Calculated properties

1. S segregated at the Σ5 (210)[001] symmetric tilt grain boundary in fcc Rh, Rh substitutional site, 1.1 Å off the boundary plane, 1 solute/0.81 nm²: DFT-r2SCAN (remark: this method missed its lab check) segregation energy from a substitutional site in bulk Rh (negative if bound) -1.73 eV